DFT results

[vdW-DF] monoclinic Cu2P2O7 [C2], lattice parameters set to Cu2V2O7 values (remark: doubtful: it relaxed to a cell whose proportions differ from the given one's by over 8%): total magnetic moment per atom = 0.00 Bohr magnetons per atom
[PBE+U] orthorhombic Gd2V2Cr2P5 [Ibam]: total magnetic moment per atom = 0.96 Bohr magnetons per atom
[DFT (PBEsol)] full-Heusler VNi2Sn (remark: not the ground state): total magnetic moment per atom = 0.15 Bohr magnetons per atom
[DFT (PBE)] hexagonal BaVSe3 [P63/mmc], -3% biaxial strain in the (0001) plane: total magnetic moment per atom = 0.22 Bohr magnetons per atom
[PBE+U] monoclinic AgAuCoO2 [C2/c]: total magnetic moment per atom = 0.00 Bohr magnetons per atom
[DFT-LDA] orthorhombic FeSe [Cmme], at p = 2 GPa: total magnetic moment per atom = 0.00 Bohr magnetons per atom
[PBE+U] orthorhombic VNbO4 [Cmmm], at p = 16 GPa: total magnetic moment per atom = 0.30 Bohr magnetons per atom
[DFT-LDA] rhombohedral PtNiCu3 [R3m], (0001)-plane biaxial strain: +2%: total magnetic moment per atom = 0.07 Bohr magnetons per atom
[DFT (PBE)] RuCoPtNi [Pmmm] (remark: doubtful): total magnetic moment per atom = 0.87 Bohr magnetons per atom
[DFT (PBEsol)] Fe2Ga [Cmmm], at 3 GPa: total magnetic moment per atom = 0.00 Bohr magnetons per atom
[r2SCAN meta-GGA] CrTaN2 [R-3m], on the lattice of CrMoN2: total magnetic moment per atom = 0.62 Bohr magnetons per atom
[PBE+U] orthorhombic FeTaO4 [F222]: total magnetic moment per atom = 0.00 Bohr magnetons per atom
[DFT (PBEsol)] tetragonal CoNi3CuAl5 [P4mm]: total magnetic moment per atom = 0.03 Bohr magnetons per atom
[r2SCAN+rVV10] WVS4 [P-6m2]: total magnetic moment per atom = 0.16 Bohr magnetons per atom
[r2SCAN+rVV10] cubic MnAg [Pm-3m] (remark: not the ground state): total magnetic moment per atom = 2.15 Bohr magnetons per atom
[PBE+U] EuMn2Zn10 [Cmcm]: total magnetic moment per atom = 1.09 Bohr magnetons per atom
[DFT (PBE)] tetragonal CaCoNiBi2 [I-4m2]: total magnetic moment per atom = 0.20 Bohr magnetons per atom
[DFT (PBE)] ZrMn2 [Fd-3m], on the lattice of ZrV2: total magnetic moment per atom = 0.66 Bohr magnetons per atom
[WC] cubic MnRhPdSn [F-43m], at p = 15 GPa: total magnetic moment per atom = 1.04 Bohr magnetons per atom
[HSE06@PBE] cubic K3MoBr6 [Fm-3m]: total magnetic moment per atom = 0.30 Bohr magnetons per atom
[r2SCAN meta-GGA] hexagonal LaGdRu6Sn4 [P6/mmm]: total magnetic moment per atom = 0.83 Bohr magnetons per atom
[DFT (PBEsol)] MnCoNi6 [P4/mmm]: total magnetic moment per atom = 1.13 Bohr magnetons per atom
[PBE+U] LiCrMn3O8 [R3m]: total magnetic moment per atom = 0.92 Bohr magnetons per atom
[r2SCAN meta-GGA] K3CuCrO4 [Cmcm]: total magnetic moment per atom = 0.44 Bohr magnetons per atom